[r2SCAN] nitrogen vacancy with an added hydrogen atom near the interface of Si3N4 deposited on the polar faces of GaN, 1.4 Å into the amorphous Si3N4 from interface 2, the N face, (000-1), of GaN against Si3N4 (remark: one site in one model; the passivant doesn't stay bonded at the defect; not checked against measurements): detachment energy of hydrogen as a free atom, with the charge state staying at +1 = 1.50 eV
[r2SCAN] substitutional Co–V_Ni pair diffusion along the Σ3 (111)[1-10] symmetric tilt grain boundary in CsCl-type NiAl (remark: not checked against measurements; a lower path may exist): [1-10] migration barrier = 2.83 eV, [11-2] migration barrier = 2.83 eV, minimum migration barrier over directions, relative to the bulk value = -0.36 eV, migration barrier in the easiest direction minus the bulk's, plus the segregation energy = -0.68 eV
[HSE06] monoclinic HfO2 [P21/c], N on O's site next to Sn on Hf's site, in its lowest form at each charge (remark: its two charges lie on unlike sites or axes; a charge isn't stable at this strain; not checked against measurements): defect level E(+1/-1) − Ev, (001) biaxial strain of +2% = 1.707 eV
[LAK on r²SCAN geometries] amorphous In-Ga-Zn oxide (In:Ga:Zn = 3:2:1), O atom (bonded to 3 In; 2.95 Å from the defect) at an O vacancy with one H 2.8 Å away (charge -1; as H on metal; the missing O was bonded to 4 In; the metals nearest to the vacant site are In at 1.7 Å, In at 2.0 Å, In at 2.2 Å, In at 2.4 Å and Ga at 3.4 Å) (remark: such values missed their lab check; a learned potential made the glass; it may ionize in a larger cell; metals trap two of the electrons, and in HSE06 such forms are almost never as stable as charge +1): oxygen-17 quadrupolar coupling C_Q = 5.41 MHz
[r²SCAN with HSE06 band edges] alpha-AlF3, Ar interstitial (remark: a lower state may be missing; the carriers may be the host's own; a charge may not be stable): zero-phonon energy for electron capture at a centre of charge +1 = 9.06 eV, Franck-Condon shift dFC for capture of an electron by a center of charge +1 = 1.50 eV, average phonon energy ⟨ħω⟩ for electron trapping at a defect of charge +1 = 66 meV, lower bound to the Huang-Rhys S factor for electron capture at a centre in charge state +1 = 22.7, classical electron capture barrier for charge state +1 = 9.49 eV, emission FWHM at 300 K for electron capture in charge state +1 = 0.80 eV
[r²SCAN+rVV10] a shorted capacitor of polar (Pca21) Hf0.5Zr0.5O2 (001) between Ta-ended TaN(111) electrodes, 8 cation planes thick, ordered alloy, rock-salt TaN strained to fit the film, abrupt single-domain model, polarization counted from cubic fluorite, with 1/2 F added for each outermost cation at its top interface (remark: not checked against measurements; an electrode reconstructed; such voltages were far off in lab checks, mostly with the wrong sign): top-minus-bottom electron barrier asymmetry at D = 0, expressed as a voltage = -0.32 V
[r²SCAN+rVV10] single Ni adatom at a close-packed step on vicinal V(110) (remark: the adatom is metastable, as it's lower once it enters or rearranges the surface): relative energy of the lower-edge step site (terrace = 0) = -0.398 eV
[LAK on r²SCAN geometries] amorphous oxide with a metal composition of In:Ga:Zn = 2:1:2, Zn atom (bonded to 5 O; 2.63 Å from the defect) at interstitial H (charge -1; as a hydroxyl; nearest metals In at 2.6 Å, Zn at 2.6 Å, Zn at 2.6 Å, In at 2.7 Å and In at 2.8 Å) (remark: such values missed their lab check; a learned potential made the glass; it may ionize in a larger cell; metals trap two of the electrons, and in HSE06 such forms are almost never as stable as charge +1): ⁶⁷Zn quadrupole coupling constant (C_Q) = 14.3 MHz
[r²SCAN with half a core hole] amorphous GaZnO_x (Ga/Zn = 2/1), O atom (neighbours Ga at 1.86 Å (which has 4 O), Ga at 1.87 Å (4 O), Zn at 1.98 Å (4 O); 2.4 Å from the defect) at an O vacancy (charge +2; the missing O was bonded to 2 Ga and 1 Zn; nearest metals Zn at 1.7 Å, Ga at 2.2 Å, Ga at 2.6 Å, Ga at 3.1 Å and Zn at 3.1 Å), 1 eV broadening, energy scale calibrated to ZnO's measured peak (remark: such values missed their lab check; a learned potential made the glass; includes a lasting rearrangement of the glass): O K-edge XANES onset energy at σ = 0.25 Mb = 532.94 eV, O K-edge XAS intensity-weighted average energy (IWAE, 528–548 eV) = 538.84 eV, O K-edge absorption peak energy (single peak) = 535.5 eV
[rev-vdW-DF2] bare Ir(111), band of the C-H stretch of CH3 bonded to C (the lower in wavenumber of 2 such; one mode per cell) at the reacting site after the step Pt(MeCp)Me3 → Pt(MeCp)Me2* + Me*, 1.0 nm² cell (remark: other bonds also changed, which the equation doesn't show; the product may have lower forms): avg. bond length (stretching bonds) = 1.119 Å
[HISS] Si₂Ge-back-bonded Ge dangling bond near the interface of SiO2 with strain-free Si0.5Ge0.5(001), 1.4 Å into the Si0.5Ge0.5 from interface 1, total charge +1, reaction: Ge-H + H on an anion → bare Ge + H2 (remark: one path at one site in one model; the reactants have a lower arrangement; the same calculation in HSE06 missed its lab check): Ea (forward) = 0.24 eV, reaction energy = -0.19 eV
[RPBE on r²SCAN geometries] MoSi2 [#139], Ca replacing Mo, rich limits set by the pure elements or spontaneous vacancies, ignoring other compounds (remark: not checked against measurements; may not be converged with the cell's size): solution energy of Ca under Mo-rich conditions, relative to bulk Ca = 4.46 eV, solution energy of Ca under Si-rich conditions, relative to bulk Ca = 3.08 eV